r2SCAN meta-GGA gives Pt₄IrV₅ [P4/mmm] a shear modulus of 136 GPa, a tensile modulus of 341 GPa, a Poisson coefficient of 0.25, a mass density of 14.4 g/cc, a bulk modulus B of 230 GPa and an elastic anisotropy (universal index) of 0.79. r2SCAN+rVV10 gives Np₂ThCs₃Se₆ [C2/m] an average Cs Bader charge of 0.74 e, an average Th Bader charge of 2.15 e, an average Np Bader charge of 1.73 e and an average Se Bader charge of -1.31 e. r2SCAN+rVV10 gives PdSrSb [I4₁md] a strontium electric field gradient (V_zz) of -1.15 ×10²¹ V/m², a η of the EFG at Sr of 0.15, a Sr quadrupolar coupling constant C_Q (absolute value) of 8.49 MHz, a highest zero-field quadrupole resonance frequency of the Sr nuclei of 1.41 MHz, a palladium electric field gradient (V_zz) of 9.74 ×10²¹ V/m² and a η of the EFG at Pd of 0.03. r2SCAN meta-GGA gives GaHf₄PN₂ [P6̄m2] a nitrogen electric field gradient (V_zz) of -0.20 ×10²¹ V/m², a η of the EFG at N of 0.00, a N quadrupolar coupling constant C_Q (absolute value) of 0.100 MHz and a highest zero-field quadrupole resonance frequency of the N nuclei of 0.075 MHz. r2SCAN meta-GGA predicts that AuCo₂V₂ [P4/mbm] has an average Bader volume per V atom of 9.7 Å^3, an average Bader volume per Co atom of 12.8 Å^3 and an average Bader volume per Au atom of 18.8 Å^3. r2SCAN meta-GGA predicts that In₃ZrMg₂ [Cmmm] has a shear modulus of 43.6 GPa, a tensile modulus of 108 GPa, a Poisson coefficient of 0.24, a mass density of 6.17 g/cc, a bulk modulus B of 69.0 GPa and an elastic anisotropy (universal index) of 0.14. r2SCAN meta-GGA predicts that In₈Rh₄Ca [I4/mmm] has an atomic volume of 20 A^3/atom. r2SCAN meta-GGA gives Zn2In2Ga3 [C2/m] a shear modulus of 10.6 GPa, a tensile modulus of 29.8 GPa, a Poisson coefficient of 0.41, a mass density of 6.94 g/cc, a bulk modulus B of 53.6 GPa and an elastic anisotropy (universal index) of 2.3. HSE06 hybrid DFT predicts that FeLiK₂Cl₆ [Fm3̄m] has a calculated direct band gap of 2.88 eV. r2SCAN meta-GGA gives Fe2PtGe [P4/mmm] a C11 of 218 GPa, a C12 of 172 GPa, a C13 of 122 GPa, a C33 of 263 GPa, a C44 of 33.8 GPa and a C66 of 110 GPa. r2SCAN+rVV10 gives TaBaTlS₄ [P2₁/m] a number of electrons in occupied 3p states per S atom of 4.7 and a mean energy of the filled sulfur 3p states measured from the valence band edge of -1.53 eV. HSE06 hybrid DFT gives Mo₂CrRbO₈ [P3̄] a max abs(m) in Cr atomic spheres of 2.41 μ_B. r2SCAN meta-GGA gives Y₄CO₃ [P2/c] a lightness in the CIE L*a*b* color space of 70, an a* (CIELAB colour) of 37, a b* coordinate in CIELAB colour space of 47 and a C*_ab of 60. r2SCAN+rVV10 gives Sn₂K₂RbBr₇ [Imm2] a number of electrons in occupied 4p states per Rb atom of 6.0, a mean energy of the filled rubidium 4p states measured from the valence band edge of -10.77 eV, a number of electrons in occupied 3p states per K atom of 6.0, a mean energy of the filled potassium 3p states measured from the valence band edge of -13.01 eV, a number of electrons in occupied 5s states per Sn atom of 1.9 and a mean energy of the filled tin 5s states measured from the valence band edge of -5.44 eV. r2SCAN+rVV10 shifted to the HSE06 gap gives K₅Rb₂O₂I₃ [I4/mmm] a calculated absorption threshold measured from the band-gap energy of 0.14 eV, an optical absorption edge at 10 μm⁻¹ (direct transitions only) of 5.02 eV, an absorption coefficient at 589 nm from direct transitions of 0.00 per μm and an ideal solar cell efficiency for a 0.5 μm thick absorber with direct absorption only of 10.4 %. r2SCAN meta-GGA gives Zn₂Ba₂GeSi [P4mm] an ε″ (interband, 3 eV) of 17 and an ε″ (interband, 5 eV) of 5.5.